First-principles data

GGA-PBEsol predicts that Re2GaC (P6_3/mmc) (at 10 GPa) has a cell volume per atom of 11.9 Å3/atom.
GGA-PBEsol gives MgV2ZrO6 (R3) (spins ferromagnetic) a cell volume per atom of 10.5 Å3/atom.
HSE06+D3 gives Sb4S2TeSeCl4 (Cm) a cell volume per atom of 30.1 Å3/atom.
SevenNet-0 (machine-learned potential) predicts that MgPd2Zn (Pm-3m) has a cell volume per atom of 15.3 Å3/atom.
DFT-LDA gives In3As2Sb (Immm) (+1% biaxial strain in the (001) plane) a cell volume per atom of 23.7 Å3/atom.
SG4 gives Y2MnPt3Si4 (P-4m2) a cell volume per atom of 16.4 Å3/atom.
GGA-PBEsol gives AsSeF (P63mc) a cell volume per atom of 19.4 Å3/atom.
GGA-PBEsol gives Ag2AlFeCl6I2 (P1) (non-spin-polarized) a cell volume per atom of 29.0 Å3/atom.